Computed values

Formula & Space group & Method & Remark & B/G ratio & Speed of longitudinal sound waves [km/s] & Transverse sound velocity [km/s] & Mean sound velocity v_m [km/s] & Debye temperature [K] & Amorphous limit of the lattice thermal conductivity [W/m·K] \\
\hline
BaMg2Zn & Cmcm & DFT (r2SCAN) & metallic, and in good metals electrons carry most of the heat & 1.63 & 3.69 & 2.14 & 2.38 & 229 & 0.46 \\